Calculated properties

| formula | space group | case | method | remark | result |
|---|---|---|---|---|---|
| amorphous SiO₂ with an areal fluorine density of 4.1 atoms/nm² | - | etch step (*O)2SiF2 + FNO(g) → (*O)SiF3 + *ONO (FNO breaking the Si-O back bond; once the site has reacted with 1 HF), site: Si, initial bonds: F 1.56 Å, F 1.57 Å, O 1.60 Å, O 1.60 Å, bond broken: 1.60 Å, cell area: 1.45 nm² | HSE06-D3(BJ)//r2SCAN+rVV10 | one edge is a state of the slab's back; one patch of a glass that a learned potential made; one site of one small amorphous model; the surface is metastable, as it has a lower form | theoretical gap of the thin slab with its surface states (before the step) 7.67 eV; highest occupied level of the slab (before the step, relative to vacuum) -9.83 eV; lowest unoccupied level of the slab (before the step, relative to vacuum) -2.16 eV; theoretical gap of the thin slab with its surface states (with the products adsorbed) 4.79 eV |
| C diffusion along the Σ3 (112)[1-10] symmetric tilt grain boundary in fcc Rh | - | - | DFT (PBEsol) | the same calculation in r2SCAN missed its lab check | energy of the substitutional C above the most stable state of C there 1.24 eV; energy of the interstitial C above the most stable state of C there 0.00 eV |
| reaction Ir(acac)(CO)2* → Ir(CH3C(O)CC(CH3)O)(CO)2* + H* on Ir(211) precovered with 5.5 H per nm² | - | 1.82 nm² cell, acac: acetylacetonate | RPBE//rev-vdW-DF2 | the barrier may be far too high, as the path may not begin at the reactant's lowest pose | energy of the transition state relative to the gas-phase reactant 0.24 eV; energy of the transition state less that on the clean surface, both relative to the gas 1.28 eV |
| wurtzite GaN | P63mc | Re on Ga's site, charge +2, 2 unpaired electrons, no free-carrier scattering, 1e20 defects/cm³, averaged over directions | r2SCAN + T-matrix and Boltzmann transport | this method missed its lab check on dopants that give free carriers; the defect's scattering is probably a little low; leaves out scattering by the defect's spin or reorientation | lattice thermal conductivity at 300 K (free paths limited by boundaries to 20 nm) 15.2 W/(m K); lattice thermal conductivity at 300 K (free paths limited by boundaries to 100 nm) 29.8 W/(m K); lattice thermal conductivity at 300 K (free paths limited by boundaries to 1000 nm) 49.8 W/(m K) |
| amorphous Ga₂O₃ (a-Ga₂O₃) | - | Ga atom (neighbours O at 1.81, 1.92, 1.97 and 2.05 Å; H at 1.70 Å; nearest metal Ga at 3.01 Å; 1.7 Å from the defect) at an O vacancy holding one H (charge 0; as H on metal; the missing O was bonded to 3 Ga; nearest metals Ga at 1.9 Å, Ga at 2.2 Å, Ga at 2.3 Å, Ga at 3.0 Å and Ga at 3.5 Å) | r2SCAN meta-GGA | a learned potential made the glass; this form is never the stable one in HSE06 | net s spin on the atom (in its PAW sphere) 0.010 electrons; net p spin on the atom (in its PAW sphere) 0.010 electrons; net d spin on the atom (in its PAW sphere) 0.003 electrons |
| hydrolytic cleavage of the silicon–oxygen bond of the low-k organosilicate model compound Si(CH₃)(OH)₂-OH by H₃O⁺ in aqueous acid | - | plus 3 explicit H2O, etchant conc. 1 M, proceeding associatively | ωB97M-V/SMD//B3LYP-D4 | this method missed its lab check; probably too high, as the hydronium must stay beside the bond | electronic energy of the reactant complex relative to the separated reactants -39.5 kJ/mol; electronic energy of the first transition state relative to the separated reactants (Si-O forms and H transfer) 11.0 kJ/mol; electronic energy of the intermediate relative to the separated reactants (adduct) -2.0 kJ/mol; electronic energy of the second transition state relative to the separated reactants (Si-O breaks and H transfer) 11.0 kJ/mol; electronic energy of the product complex relative to the separated reactants -40.4 kJ/mol |
| cubic PtAl₂ | Fm3̄m | vacancy-mediated migration of chromium, replacing aluminum, with an aluminum-site vacancy as its partner | PBEsol on r2SCAN geometries | not checked against measurements | solute-vacancy binding energy (positive if they attract) -0.02 eV |
| S-substituted InSb (F-43m, 1.56% S occupancy on the Sb site, 2.3×10²⁰ cm⁻³) | - | periodic doping, neutral charge state, lattice vectors held at pristine r2SCAN+rVV10 values, SOC off | TASK on r2SCAN geometries | not checked against measurements | shift on doping of the lowest level into which the conduction band edge splits -0.130 eV; spectral weight of the lowest level into which the conduction band edge splits 90 %; shift on doping of the second-lowest level into which the conduction band edge splits 0.554 eV; spectral weight of the second-lowest level into which the conduction band edge splits 8 % |